Formula	Theory	Remark	Result
amorphous (SnO2)0.734(Al2O3)0.146(In2O3)0.12	r2SCAN+rVV10	a learned potential made the glass	density 6.09 g/cm³
amorphous As39Ge30Te31	r2SCAN+rVV10	a learned potential made the glass; its conductivities tend to be high	Cahill-Pohl minimum thermal conductivity at 300 K 0.32 W/(m K); Cahill-Pohl minimum thermal conductivity at high temperature 0.33 W/(m K); longitudinal speed of sound 2.65 km/s; transverse speed of sound 1.48 km/s